Calculated properties

Calculations on a free-standing ZrO<sub>2</sub> slab (parent phase: non-polar orthorhombic Pbcn, orientation: (100), cation layers: 5) (indexed with a = 5.0 Å, b = 5.6 Å, c = 5.2 Å, no adsorbates) with HSE06 on r²SCAN+rVV10 geometries (remark: not checked against measurements) yield a polymorph energy of the bulk from which the slab was cut, measured from the monoclinic (P21/c) bulk of 112.1 meV per cation. With DFT-PBEsol, we obtain for randomly placed Co atoms on Al sites in CoAl (Pm-3m) (6.1 per 100 lattice sites, or 12% of the Al sites, begun with parallel moments) a typical spacing from one aluminum atom to the closest other aluminum atom of 2.81 Å, a typical d<sub>NN</sub>(Al→Co) of 2.42 Å and a typical spacing from one cobalt atom to the closest other cobalt atom of 2.45 Å. Calculations on an O atom (neighbours Ga at 1.92 Å (which has 4 O), Ga at 1.97 Å (5 O), In at 2.20 Å (6 O), In at 2.26 Å (5 O); 2.93 Å from the defect) at interstitial H (charge -1; as H on metal; nearest metals In at 1.9 Å, In at 1.9 Å, Ga at 2.7 Å, Zn at 3.0 Å and Zn at 3.0 Å) in amorphous 3:1:1 indium-gallium-zinc oxide with r²SCAN ΔSCF (remark: not checked against measurements; a learned potential made the glass; usually not the lowest form at this charge; includes a lasting rearrangement of the glass; without the cell's charged background, about 0.2 eV higher per unit of positive charge) yield a ΔBE(O 1s) relative to the O mean in the defect-free film of 0.71 eV. With B3LYP-D4/C-PCM with no outer waters, we obtain for the [AsO(OH)<sub>3</sub>] species in an aqueous medium (singlet tetrahedral complex) an As–O<sub>oxo</sub> distance of 1.629 Å and an As–OH distance of 1.750 Å.